rev-vdW-DF2 predicts that chd adsorbed on Ru(0001) precovered with 11.8 F per nm² (1.02 nm² cell, chd: 1,3-cyclohexadiene) (remark: includes a transfer of charge that depends on the cell, and is probably overstated) has a r_max(C–C), adsorbate-internal bonds of 1.53 Å.
rev-vdW-DF2 gives AlH2(iPr-amd) adsorbed on Al/Cu-terminated θ-CuAl2(101) (iPr-amd: N,N'-diisopropylacetamidinate) a r_max(C–C), adsorbate-internal bonds of 1.53 Å, a maximum Al–N bond distance in the adsorbate of 2.03 Å, a maximum C–N bond distance in the adsorbate of 1.50 Å and a maximum Al–H bond distance in the adsorbate of 1.98 Å.